1. cubic InB3N4 (space group P-43m), +1% biaxial strain in the (111) plane: RS-DDH calculated bandgap energy 4.74 eV
2. monoclinic Bi2InSe4Cl (space group C2/m): MS-PBEl harmonic mean of the directional hole effective masses 0.403 mₑ
3. rhombohedral Mg2Pb3S3Se2 (space group R-3m): DFT (PBEsol) (remark: without LO-TO splitting) highest phonon wavenumber at q = 0 (without LO–TO splitting) 293 cm^-1
4. hexagonal YPt6B2 (space group P6/mmm): MS2 (remark: doubtful: it includes the strain energy of another functional's geometry) formation energy -0.60 eV per atom
5. tetragonal Sc3In2Al (space group P4/mmm): DFT (PBEsol) (remark: without LO-TO splitting) highest phonon wavenumber at q = 0 (without LO–TO splitting) 282 cm^-1
6. PbSeS (space group Ima2): BEEF-vdW formation energy -0.36 eV per atom
7. monoclinic NbAl (space group C2/m): DFT (PBEsol) calculated bandgap energy 0.00 eV
8. BaZnGa (space group P63/mmc): DFT (PBEsol) K0 38 GPa
9. trigonal CaLaAu2As2 (space group P-3m1): DFT (r2SCAN) D_calc 8.600 g/cm^3, mean nearest-neighbour distance 2.776 Å, a-axis length 4.412 Å, c 8.279 Å, average distance from the Au site to its 3 nearest neighbors 2.556 Å
10. orthorhombic AlBSb2 (space group Pmn21): PET-OMat-S (machine-learned potential) atomic volume 23.8 Å³/atom
11. hexagonal ordered Mg0.5Zn0.5I (space group P63/mmc): vdW-DF3-opt2 harmonic mean of the directional hole effective masses 1.202 mₑ
12. tetragonal MoPtAl2 (space group P4/mmm), -3% biaxial strain in the (001) plane: hybrid DFT (HSE06) calculated bandgap energy 0.00 eV
13. cubic Sr2ScNbO6 (space group Fm-3m): hybrid DFT (HSE06) frequency of the lowest Γ-point optical mode (negative values denote imaginary frequencies) -147.7 cm^-1
14. orthorhombic ScIrGa2 (space group Cmcm), +3% uniaxial strain along [010], other dimensions held: DFT (r2SCAN) mean density of states in a window of roughly ±0.2 eV centred on EF 0.583 states/eV per atom, energy difference ΔE with respect to the unstrained lattice 9.401 meV per atom, stress along the uniaxial loading direction (positive for tension) 5.675 GPa
15. Ba2Ta2O7 (space group C2/m): HSE03+SOC atomic volume 19.8 Å³/atom
16. orthorhombic Ti2TaGe3 (space group Pmmm): DFT (r2SCAN) (remark: doubtful) unscreened plasma energy averaged over polarisation directions 5.533 eV
17. cristobalite-type PNO (space group I212121), +1.6% uniaxial strain along [100]: PBEsol+D3(BJ) energy difference ΔE with respect to the unstrained lattice 0.792 meV per atom, stress along the uniaxial loading direction (positive for tension) 1.399 GPa
18. Hf2Si (space group I4/mcm), +2.4% biaxial strain in the (001) plane: HSEsol frequency of the lowest Γ-point optical mode (negative values denote imaginary frequencies) 103.7 cm^-1
19. orthorhombic SrCa2Ga4 (space group Immm), +1.2% biaxial strain in the (001) plane: DFT (r2SCAN) a-axis length 4.299 Å, b-axis lattice constant 4.680 Å, c 18.49 Å, D_calc 3.988 g/cm^3, mean nearest-neighbour distance 2.841 Å, ε⊥ (normal to the (001) plane) -0.687 %
20. orthorhombic TiHfNi (space group Fmmm): DFT (PBEsol) calculated bandgap energy 0.00 eV
21. trigonal ordered Ta1.5Nb0.5N (space group P3m1): PET-OMat-S (machine-learned potential) formation energy -0.83 eV per atom
22. MgAgCu2 (space group P4/mmm), on the lattice of MgRhCu2: DFT (PBEsol) phonon contribution to the basal-plane electrical resistivity at 300 K 2.908 uOhm cm, phonon contribution to the c-axis resistivity at 300 K 3.387 uOhm cm, electron-phonon coupling constant λ 0.177, mean free path of electrons at 300 K 25.46 nm
23. LiNbO3-type ZnSnO3 (space group R3c), +1% biaxial strain in the (11-20) plane: BLYP energy difference ΔE with respect to the unstrained lattice 1.721 meV per atom, mean in-plane stress σ∥ (positive = tensile) 2.473 GPa
24. rhombohedral ordered In0.2Al0.8Sb (space group R3m): PET-OMat-S (machine-learned potential) elastic constant C44 22.17 GPa, Poisson's ratio (Hill) 0.269, empirically predicted hardness HV 3.741 GPa, longitudinal wave velocity of the polycrystalline aggregate 4.221 km/s, polycrystalline shear wave velocity 2.374 km/s, θD from the mean sound velocity 249.3 K